Calculated properties

CuHfP2 [P4/nmm] was studied in DFT (PBEsol), where its volume per atom equals 14.4 Å³ per atom. BeSe2 [Pa-3] was studied in hybrid DFT (HSE06), where its volume per atom equals 17.1 Å³ per atom.